Calculated properties

Mo3VSSe7 (Pm, no. 6) | GFN1-xTB (tight binding) (remark: doubtful: it relaxed to a cell whose proportions differ from the given one's by over 8%) | density of states N(E) averaged over approximately EF ± 0.4 eV 0.507 states/eV per atom